Simulation summary

scandium zinc indium oxide ScZnInO<sub>4</sub> (space group R3m, rhombohedral), neutral indium monovacancy, 28-atom host supercell by r2SCAN meta-GGA => theoretical largest E<sub>g</sub> near the Fermi energy 2.064 eV, theoretical E<sub>LUMO</sub> − E<sub>HOMO</sub> 0.000 eV
ordered BaHf<sub>0.5</sub>Zr<sub>0.5</sub>O<sub>3</sub> (space group P4/mmm, tetragonal), phosphorus at the oxygen position (next to 2 Zr), 1/18 substitution by HSE06@PBE => theoretical largest E<sub>g</sub> near the Fermi energy 2.022 eV, theoretical E<sub>LUMO</sub> − E<sub>HOMO</sub> 1.119 eV, net spin magnetic moment per cell 1 μ_B, largest atomic spin magnetic moment 0.255 μ_B
Bi<sub>2</sub>O<sub>2</sub>Se (space group I4/mmm, tetragonal), neutral selenium monovacancy, 25-atom host supercell by PBE0 (remark: doubtful) => theoretical largest E<sub>g</sub> near the Fermi energy 1.049 eV
BaCd<sub>2</sub>CSe (space group P3m1, trigonal), biaxially strained by -1% in the ordered crystal's own (0001) plane by HSE06 hybrid DFT => theoretical largest E<sub>g</sub> near the Fermi energy 0.536 eV, theoretical E<sub>LUMO</sub> − E<sub>HOMO</sub> 0.536 eV
HfSeS (space group P-3m1, trigonal) by r²SCAN+D3(BJ) => theoretical largest E<sub>g</sub> near the Fermi energy 0.652 eV, theoretical E<sub>LUMO</sub> − E<sub>HOMO</sub> 0.652 eV
ordered In<sub>0.5</sub>Ga<sub>0.5</sub>Se<sub>0.5</sub>Te<sub>0.5</sub>, two-dimensional crystal by WC => theoretical largest E<sub>g</sub> near the Fermi energy 0.526 eV, theoretical E<sub>LUMO</sub> − E<sub>HOMO</sub> 0.526 eV
ordered Sn<sub>0.25</sub>Si<sub>0.75</sub>C (space group P3m1, trigonal), biaxially strained by -1.5% in the ordered crystal's own (0001) plane by r2SCAN meta-GGA => theoretical largest E<sub>g</sub> near the Fermi energy 1.169 eV, theoretical E<sub>LUMO</sub> − E<sub>HOMO</sub> 1.169 eV
Mg<sub>2</sub>TiSiO<sub>6</sub> (space group Cm, monoclinic) by HSE06 hybrid DFT => theoretical largest E<sub>g</sub> near the Fermi energy 3.746 eV, theoretical E<sub>LUMO</sub> − E<sub>HOMO</sub> 3.746 eV
Ba<sub>2</sub>H<sub>3</sub>NO<sub>6</sub> (space group P-62m, hexagonal) by HSE06 hybrid DFT => theoretical largest E<sub>g</sub> near the Fermi energy 4.273 eV, theoretical E<sub>LUMO</sub> − E<sub>HOMO</sub> 4.273 eV
La5YO9 (space group P3m1), neutral La vacancy (site 2 of 5), 45-atom cell by DFT (PBE) => theoretical largest E<sub>g</sub> near the Fermi energy 3.906 eV, theoretical E<sub>LUMO</sub> − E<sub>HOMO</sub> 0.000 eV
ordered Ga<sub>0.5</sub>Al<sub>0.5</sub>As (space group Cm, monoclinic), biaxial ε<sub>∥</sub> = -0.8% in (100) ({0001} in hexagonal indices) by rSCAN => theoretical largest E<sub>g</sub> near the Fermi energy 1.440 eV, theoretical E<sub>LUMO</sub> − E<sub>HOMO</sub> 1.440 eV
InGaAl2N4 (space group Cm) by B3LYP+D4 => theoretical largest E<sub>g</sub> near the Fermi energy 3.449 eV, theoretical E<sub>LUMO</sub> − E<sub>HOMO</sub> 3.449 eV